Compound  Space group  Case  Functional  Remark  Result
α-Al2O3  R-3c  interstitial N, charge +2, spin 1/2, about C1 symmetry, nucleus: N with 2 O at 1.33 to 1.37 Å and 1 Al at 1.92 Å, part of the defect and with the most spin  r2SCAN on HSE06 geometries  a lower, rearranged state exists; in a test radical the isotropic part was over 25% off the all-electron value  isotropic ¹⁴N hyperfine coupling a 69.5 MHz; axial ¹⁴N hyperfine coupling b (A∥ = a + 2b) 44.1 MHz
clean Ru(0001) surface  -  (cyclopentadienyl)tris(dimethylamido)hafnium adsorbed on a full inhibitor layer of trimethoxy(propyl)silane (bound by Si(nPr)(OMe)3 → SiC6H15O3* + ½ H2; 1.9 per nm²), 1.57 nm² slab cell, gas phase at 10 Pa  transition-state theory on r2SCAN+rVV10  not checked against measurements; with estimated vibrations  log10 of the equilibrium fractional coverage by the intact molecule, ignoring reactions (250 °C) -8.5
α-cristobalite SiO2(101) with 4.9 single silanols per nm²  -  surface Si atom (bonded to 3 O, and to F of the adsorbate; 1.4 Å below the adsorbate-free surface's top heavy atom) beside reacted F2 (split into F (on Si) and FHO (with OH from the slab, with no bond to the surface)), coverage 0.61 per nm²  r2SCAN on r2SCAN+rVV10 geometries  other products may be lower  Bader charge of Si (ground state) 3.24 e; Bader charge of Si (with the core hole, counting its charge) 3.54 e
a-InGaZnO4 (low density, 4.75 g/cc)  -  O atom (bonded to 2 In and 1 Ga; 3.39 Å from the defect) at an O vacancy holding one H (charge -1; as H on metal; the missing O was bonded to 2 In and 1 Ga; nearest metals Ga at 1.7 Å, In at 2.6 Å, Ga at 3.2 Å, Zn at 3.3 Å and In at 3.5 Å)  r2SCAN  such values missed their lab check; a learned potential made the glass; it may ionize in a larger cell; metals trap two of the electrons, and in HSE06 such forms are almost never as stable as charge +1; the sign means little, as η is near 1  quadrupole coupling C_Q of ¹⁷O 5.14 MHz; field-gradient asymmetry η 0.94
clean Si(111)-2×2 with adatoms  -  band of the rock of BH3 bonded to Si (2 modes per cell) at the reacting site after the step B2H6(g) → BH3* + BH3(g) (at an adatom and the nearest rest atom (bare Si and bare Si)), cell area 1.5 nm²  r2SCAN+rVV10  the product may have lower forms  harmonic wavenumber (intensity-weighted mean) 589 cm-1; harmonic wavenumber with D in place of H 466 cm-1
H2O2-induced oxidation in water of the Si–Sn linkage in a Si(OH)3–SnH3 cluster representing SiGeSn  -  stepwise oxidation mechanism, 3 additional explicit waters, etchant concentration 1 mol/L  ωB97M-V/SMD//B3LYP-D4  this method missed its lab check  Gibbs energy barrier at 25 °C (largest rise from the reactants or any minimum reached first) 70.3 kJ/mol; log10 of the Eyring rate per bond in s⁻¹ (25 °C, 1 mol/L of etchant) 0.5; log10 of the second-order Eyring rate constant per bond in L mol⁻¹ s⁻¹ (25 °C, dilute limit) 0.5
Pt2Te3  R-3m  crystal structure from r2SCAN  HSE06 + Boltzmann transport with a constant mean free path  the same calculation in r2SCAN missed its lab check; without dispersion, so weakly bound layers or chains may lie too far apart; so anisotropic that a polycrystal's value can lie far from the mean  ordinary weak-field Hall coefficient at 295 K (negative if electron-like) (field along a) 8.77 ×10⁻¹⁰ m³/C; ordinary weak-field Hall coefficient at 295 K (negative if electron-like) (field along c) 7.53 ×10⁻¹⁰ m³/C; ordinary weak-field Hall coefficient at 295 K (negative if electron-like) (averaged over directions) 8.36 ×10⁻¹⁰ m³/C
3-hexyne adsorbed on bare Cu2O(111)  -  coverage 0.81 × 10¹⁴ cm⁻², molecular state  HSE06-D3//r2SCAN+rVV10  the surface is metastable, as it has a lower form; a bond of the surface opens  adsorption energy (negative if bound) -2.01 eV